DFT results

We ran r²SCAN on LaCu2Zn [R3m] and found that its ε_2 at 0.5 eV excluding the intraband (Drude) term is 63, its ε_2 at 0.75 eV excluding the intraband (Drude) term is 44, its ε_2 at 1 eV excluding the intraband (Drude) term is 36, its ε_2 at 1.25 eV excluding the intraband (Drude) term is 29, its ε_2 at 1.5 eV excluding the intraband (Drude) term is 22 and its ε_2 at 2 eV excluding the intraband (Drude) term is 13.

We ran r²SCAN on CuAgSn [F-43m] and found that its ε_2 at 0.5 eV excluding the intraband (Drude) term is 26, its ε_2 at 0.75 eV excluding the intraband (Drude) term is 45, its ε_2 at 1 eV excluding the intraband (Drude) term is 27, its ε_2 at 1.25 eV excluding the intraband (Drude) term is 10, its ε_2 at 1.5 eV excluding the intraband (Drude) term is 5.2 and its ε_2 at 2 eV excluding the intraband (Drude) term is 3.0.

When V6C3N [R3] is calculated with r²SCAN, the ε_2 at 0.5 eV excluding the intraband (Drude) term is 64, the ε_2 at 0.75 eV excluding the intraband (Drude) term is 58, the ε_2 at 1 eV excluding the intraband (Drude) term is 43, the ε_2 at 1.25 eV excluding the intraband (Drude) term is 42, the ε_2 at 1.5 eV excluding the intraband (Drude) term is 35 and the ε_2 at 2 eV excluding the intraband (Drude) term is 24.

We ran r²SCAN on MgAu6Zn8 [R-3] and found that its ε_2 at 3 eV excluding the intraband (Drude) term is 10 and its ε_2 at 5 eV excluding the intraband (Drude) term is 4.0.

When Ti6Ir7Ga16 [Fm-3m] is calculated with r²SCAN, the ε_2 at 3 eV excluding the intraband (Drude) term is 9.9 and the ε_2 at 5 eV excluding the intraband (Drude) term is 8.9.

We ran r²SCAN on Fe2Pd [Fd-3m] and found that its ε_2 at 0.5 eV excluding the intraband (Drude) term is 18, its ε_2 at 0.75 eV excluding the intraband (Drude) term is 18, its ε_2 at 1 eV excluding the intraband (Drude) term is 22, its ε_2 at 1.25 eV excluding the intraband (Drude) term is 23, its ε_2 at 1.5 eV excluding the intraband (Drude) term is 24 and its ε_2 at 2 eV excluding the intraband (Drude) term is 20.

We ran r²SCAN on Li2As [P-62c] and found that its ε_2 at 0.5 eV excluding the intraband (Drude) term is 2.5, its ε_2 at 0.75 eV excluding the intraband (Drude) term is 2.5, its ε_2 at 1 eV excluding the intraband (Drude) term is 3.4, its ε_2 at 1.25 eV excluding the intraband (Drude) term is 3.2, its ε_2 at 1.5 eV excluding the intraband (Drude) term is 2.1 and its ε_2 at 2 eV excluding the intraband (Drude) term is 4.2.

When Ta10Nb [C2/m] is calculated with r²SCAN, the ε_2 at 3 eV excluding the intraband (Drude) term is 15 and the ε_2 at 5 eV excluding the intraband (Drude) term is 16.

We ran r²SCAN on Sc8P3OS4 [R-3m] and found that its ε_2 at 3 eV excluding the intraband (Drude) term is 5.7 and its ε_2 at 5 eV excluding the intraband (Drude) term is 7.3.

When Ca3YIn2 [Pmc21] is calculated with r²SCAN, the ε_2 at 0.5 eV excluding the intraband (Drude) term is 38, the ε_2 at 0.75 eV excluding the intraband (Drude) term is 34, the ε_2 at 1 eV excluding the intraband (Drude) term is 29, the ε_2 at 1.25 eV excluding the intraband (Drude) term is 34, the ε_2 at 1.5 eV excluding the intraband (Drude) term is 25 and the ε_2 at 2 eV excluding the intraband (Drude) term is 16.

When Cu3Ga2 [C2/m] is calculated with r²SCAN, the ε_2 at 0.5 eV excluding the intraband (Drude) term is 58, the ε_2 at 0.75 eV excluding the intraband (Drude) term is 39, the ε_2 at 1 eV excluding the intraband (Drude) term is 26, the ε_2 at 1.25 eV excluding the intraband (Drude) term is 26, the ε_2 at 1.5 eV excluding the intraband (Drude) term is 23 and the ε_2 at 2 eV excluding the intraband (Drude) term is 16.

When ScZr2Zn6 [P6/mmm] is calculated with r²SCAN, the ε_2 at 3 eV excluding the intraband (Drude) term is 9.1 and the ε_2 at 5 eV excluding the intraband (Drude) term is 9.0.